We ran DFT (r2SCAN) on Cu1 Ni1 Sc6 in I4/mmm, No. 139 and found that its N(EF) is 0.79 per eV per atom. We ran GW (G₀W₀@r2SCAN) on MgNiO2 in P4/mmm and found that its computed smallest valence-to-conduction band separation at the same k-point is 4.14 eV, its computed Eg (with SOC) is 4.11 eV, its quasiparticle residue at the top of the valence band is 0.66 and its quasiparticle weight at the conduction band minimum is 0.66. When Ag1 Ga2 Zn6 in Immm, No. 71 is calculated with DFT (r2SCAN), the second-order elastic constant C11 is 152 GPa, the second-order elastic constant C12 is 62.3 GPa, the second-order elastic constant C13 is 46.4 GPa, the second-order elastic constant C22 is 154 GPa, the second-order elastic constant C23 is 60.1 GPa and the second-order elastic constant C33 is 77.7 GPa. When F6 K2 Ni1 Zn1 in Fm-3m, No. 225 is calculated with r2SCAN+U shifted to the HSE06 gap, the direct absorption edge (α = 10 μm⁻¹) is 7.16 eV, the coefficient of direct absorption for 589 nm light is 0.00 per μm and the photovoltaic efficiency limit of a 0.5 μm film from direct optical transitions is 0.0 %. We ran r2SCAN shifted to the HSE06 gap on Ba1 F22 Ru2 Xe5 in Fmmm, No. 69 and found that its n(0) is 1.68, its electronic part of the relative permittivity (εel) is 2.81, its index of refraction at 589 nm is 1.71, its optical anisotropy Δn in the long-wavelength limit is 0.207, its 589 nm birefringence is 0.225 and its Abbe value is 25. We ran r2SCAN+SOC on MgZnS2 in Pmc21 and found that its SOC-corrected r2SCAN band gap is 3.29 eV. When Sb2 Sr3 in P-3m1, No. 164 is calculated with r2SCAN+rVV10, the bulk modulus divided by modulus of rigidity is 2.03, the longitudinal sound velocity is 3.47 km s⁻¹, the shear wave velocity is 1.89 km s⁻¹, the vm is 2.11 km s⁻¹, the ΘD is 187 K and the minimum lattice thermal conductivity κ_min is 0.36 W m-1 K-1. When Mn1 P3 Pt7 Y2 in I-4m2, No. 119 is calculated with DFT (r2SCAN), the Mn-projected spin moment magnitude from a calculation with spin-orbit coupling is 4.31 μ_B.